Simulation summary

* rhombohedral KLaTe2 (#166): HSEsol enthalpy of formation -1.7 eV atom⁻¹
* cubic HfPt6Sn (#225): PBE enthalpy of formation -0.7 eV atom⁻¹
* hexagonal Rb2Pt (#194): r2SCAN+rVV10 enthalpy of formation 0.0 eV atom⁻¹
* Na3GdCl6 (R-3): r2SCAN+rVV10 enthalpy of formation -2.3 eV atom⁻¹
* rhombohedral KMgFeH7 (#146): PBE enthalpy of formation -0.1 eV atom⁻¹
* BaRh3Pb5 (P6/mmm): r²SCAN enthalpy of formation -0.3 eV atom⁻¹
* trigonal Li2HfN2 (#164): r2SCAN+rVV10 enthalpy of formation -1.4 eV atom⁻¹
* tetragonal LaAuGe (#109): r²SCAN enthalpy of formation -0.9 eV atom⁻¹
* orthorhombic Pb2Cl3F (#43): HSE06 enthalpy of formation -1.5 eV atom⁻¹
* orthorhombic Y2CuO4 (#64): PBEsol enthalpy of formation -2.8 eV atom⁻¹
* NaC6 (P6/mmm): r2SCAN+rVV10 enthalpy of formation 0.0 eV atom⁻¹
* cubic CsMgScF6 (#216): r²SCAN enthalpy of formation -3.8 eV atom⁻¹
* tetragonal Cs4Ag2F11 (#99): r²SCAN enthalpy of formation -2.1 eV atom⁻¹
* tetragonal LiInSiTe4 (#82): r2SCAN+rVV10 enthalpy of formation -0.4 eV atom⁻¹
* hexagonal ScMoC2 (#194), no spin: r²SCAN enthalpy of formation -0.3 eV atom⁻¹
* rhombohedral CaCrF6 (#148): r2SCAN+U enthalpy of formation -3.3 eV atom⁻¹
* CsCl-type RuSi (#221): r²SCAN enthalpy of formation -0.7 eV atom⁻¹ [lab value: RuSi (phase not stated): formation enthalpy = -67 kJ/mol, or -0.347 eV/atom (298 K)]
* cubic Fe4CoIr3 (#229): r²SCAN enthalpy of formation -0.2 eV atom⁻¹
* hexagonal Rb2NiPdF6 (#194): r2SCAN+U enthalpy of formation -2.4 eV atom⁻¹
* monoclinic ordered BSe0.5S0.5 (#10): r2SCAN+rVV10 enthalpy of formation -0.3 eV atom⁻¹
* monoclinic KLa2NiO5 (#14): r2SCANh enthalpy of formation -2.7 eV atom⁻¹
* trigonal Th2IrCl2 (#164): r2SCAN+rVV10 enthalpy of formation -1.8 eV atom⁻¹
* monoclinic Cs7Fe2Cl11 (#12): r2SCAN+U+rVV10 enthalpy of formation -2.0 eV atom⁻¹
* orthorhombic KTcO(PO4) (#62): r²SCAN enthalpy of formation -2.1 eV atom⁻¹